Calculated properties

Rh(CH2CHCH2)3* dissociation to Rh(CH2CHCH2)2(CH2CHCH)* + H* on NH/Rh(211) with 7.9 NH species/nm², lateral cell area: 1.78 nm² by harmonic transition-state theory on r2SCAN+rVV10//rev-vdW-DF2 (remark: the same calculation in rev-vdW-DF2 missed its lab check on clean surfaces' barriers; the layer rearranges into a higher form than its reference, and a lower one may exist; the barrier may be too low, as DFT didn't follow the whole path; the slab's lower magnetic state isn't used; may be too fast, as any rise to the separated fragments isn't counted) -> log10 of the probability of reaction per impinging gas molecule at 300 °C, provided the layer does not block it 0.0
titanium nitride (Fm-3m), kink in a step parallel to the [010] direction on the (100) facet, unreconstructed stepped (13 -1 3) surface, kink–kink distance 6.3 Å, terrace width 9.1 Å, kink enriched in nitrogen by 0.5 atoms with respect to bulk and terrace stoichiometry by PBEsol -> kink relaxation energy (unrelaxed minus relaxed) 467 meV, excess broken bonds per kink over a straight step (bond length ≤ 2.53 Å) 1
4H-SiC:Mg (P63mc, [Mg] = 1.3×10²¹ cm⁻³, 2.78% of C sites), periodic array of neutral dopants, site beside 4 Si (quasi-cubic), at the undoped r2SCAN lattice, site symmetry 1 by r2SCAN (remark: not checked against measurements; another form is close in energy, and other methods may prefer it) -> average Mg nearest-neighbor distance 2.367 Å, shortest Mg nearest-neighbor distance 2.123 Å, longest Mg nearest-neighbor bond length 2.801 Å, shift of Mg away from its nominal lattice site 1.14 Å, average nearest-neighbor distance of the replaced atom in the undoped crystal 1.887 Å, mean Δa/a0 (free cell) 0.569 %
β-silicon nitride, gold interstitial defect, charge state +1, free-carrier scattering neglected, defect concentration 1 × 10²⁰ cm⁻³ by HSE06 (partly with r2SCAN force constants) + T-matrix and Boltzmann transport (remark: the same calculation in r2SCAN missed its lab check on dopants that give free carriers; the defect's scattering is probably a little low; this method makes the pure crystal's conductivity far too high) -> κL (⊥ c, 300 K) 76.1 W/(m K), c-axis lattice thermal conductivity κL at 300 K 200 W/(m K)